Computed values

Q: What does r²SCAN+rVV10 give for the band of the O-H stretch of weakly hydrogen-bonded OH bonded to two Hf (the lower in wavenumber of 2 such; one mode per cell) at the reacting site after the step O-H* + HfCl4 → O-HfCl3* + HCl on a-HfO2 surface at a coverage of 6.7 OH/nm² (1.2 nm² cell) (remark: such values missed their lab check in r2SCAN+rVV10; one small patch, and a learned potential made the glass; the product may have lower forms; rough for a hydrogen-bonded group)?
A: The band position with Morse anharmonic correction is 3470 cm-1.

Q: What does r²SCAN+rVV10 give for the band of the N-H stretch of weakly hydrogen-bonded NH2 bonded to Hf and Si (mixed with the antisymmetric N-H stretch of hydrogen-bonded NH2 bonded to Hf and Si; the higher in wavenumber of 2 such; one mode per cell) at the reacting site after the step N-H* + HfI4 → N-HfI3* + HI on (0001) face of beta-Si3N4 carrying 6.0 NH2 sites and 6.0 NH sites per nm² (1.5 nm² cell) (remark: such values missed their lab check in r2SCAN+rVV10; the product may have lower forms; rough for a hydrogen-bonded group)?
A: The band position with Morse anharmonic correction is 3326 cm-1.

Task: estimate the r²SCAN+rVV10 result for the band of the O-H stretch of weakly hydrogen-bonded OH bonded to Si and Zn (one mode per cell) at the reacting site before the step Zn-O-H* + HfCl4 → Zn-O-HfCl3* + HCl (earlier: ZnMe2 binds at O-H and loses Me as CH4, then H2O replaces the grafted group's Me with OH, releasing CH4) on α-cristobalite SiO2(101) with 4.9 single silanols per nm² (1.6 nm² cell) (remark: such values missed their lab check in r2SCAN+rVV10; rough for a hydrogen-bonded group).
Answer: band position with Morse anharmonic correction 3475 cm-1

Task: estimate the r²SCAN+rVV10 result for the band of the symmetric N-H stretch of weakly hydrogen-bonded NH2 bonded to Al (2 modes per cell) at the reacting site after the step N-H* + N-Hf(NH2)3* → (N)2Hf(NH2)2* + NH3 (earlier: HfCl4 binds at N-H and loses Cl as HCl, then NH3 replaces the grafted group's Cl with NH2, releasing HCl (three times)) on AlN(10-10) with 1 ML NH2 atop surface Al and 1 ML H atop surface N (one per site) (0.9 nm² cell) (remark: the product may have lower forms; rough for a hydrogen-bonded group).
Answer: band position with Morse anharmonic correction 3328 cm-1

Task: estimate the r²SCAN+rVV10 result for the band of the O-H stretch of hydrogen-bonded OH bonded to two Zn (one mode per cell) at the reacting site after the step O-SiH3* + H2O → O-SiH2(OH)* + H2 (earlier: SiH3(NiPr2) binds at O-H and loses NiPr2 as HNiPr2) on a-InGaZnO4 surface at a coverage of 6.9 OH/nm² (1.2 nm² cell) (remark: such values missed their lab check in r2SCAN+rVV10; one small patch, and a learned potential made the glass; the product may have lower forms; rough for a hydrogen-bonded group).
Answer: band position with Morse anharmonic correction 3441 cm-1

Q: What does r²SCAN+rVV10 give for the band of the O-H stretch of weakly hydrogen-bonded OH bonded to three La (the higher in wavenumber of 2 such; one mode per cell) at the reacting site after the step O-HfCl3* + H2O → O-HfCl2(OH)* + HCl (earlier: HfCl4 binds at O-H and loses Cl as HCl) on hydroxylated hexagonal La2O3(0001) surface with 10.0 OH/nm² (1.2 nm² cell) (remark: such values missed their lab check in r2SCAN+rVV10; one of several forms of this termination; the product may have lower forms; rough for a hydrogen-bonded group)?
A: The band position with Morse anharmonic correction is 3543 cm-1.